First-principles data

r2SCAN+D3(BJ) run on WMo3Se4Te4 in Cm, atomically thin sheet, 3-layer stack (remark: doubtful) finished: electron affinity χ = 5.46 eV
GGA-PBEsol run on SrO2 in C2/c, (010) surface, 3.8 Å film finished: electron affinity χ = 1.77 eV
GGA-PBEsol run on K5H3F2 in C2/m, (010) surface, 7.7 Å film finished: electron affinity χ = 0.85 eV
GGA-PBEsol run on SrSn2Te3 in P-3m1, (11-20) face, 9.0 Å thin film finished: electron affinity χ = 3.20 eV
r2SCAN+D3(BJ) run on Cd3HgS2Te2 in P3m1, (11-20) surface, 4.4 Å film finished: electron affinity χ = 3.40 eV
SCAN+rVV10 run on In2AlPAs2 in I-4m2, (100) face, 4.2 Å thin film finished: electron affinity χ = 3.57 eV
optPBE-vdW run on Ba2InPbP, (010)-oriented film, with a thickness of about 10 Å, orientation given in the ordered crystal's own axes finished: electron affinity χ = 3.32 eV
GGA-PBEsol run on MgPb3S2Se2 in R-3m, (10-10) face, 5.9 Å thin film finished: electron affinity χ = 4.11 eV
vdW-DF2 run on HgPtCl6 in C2/m, atomically thin sheet, 2-layer stack finished: electron affinity χ = 5.62 eV
DFT-LDA run on Sn2GeSi in P2_1/m, (010) face, slab thickness 6.4 Å, H-passivated finished: electron affinity χ = 3.69 eV
HSE run on CaPdSeO6 in P312, (11-20) face, 10.0 Å thin film finished: electron affinity χ = 5.41 eV
GGA-PBEsol run on ULa2O6 in P-3m1, (11-20) face, 7.8 Å thin film finished: electron affinity χ = 2.97 eV
HSE run on CdSn2O2Br2 in C2/m, atomically thin sheet, 2-layer stack finished: electron affinity χ = 3.34 eV
r²SCAN run on BaCuAs in P2_13, (001) face, 9.9 Å thin film finished: electron affinity χ = 1.81 eV
HSE06+D3 run on AlPS4 (aluminum thiophosphate) in C2/m, atomically thin sheet, 2-layer stack finished: electron affinity χ = 3.57 eV
r²SCAN run on KZnSb in P-6m2, (11-20) surface, 11.2 Å film finished: electron affinity χ = 2.80 eV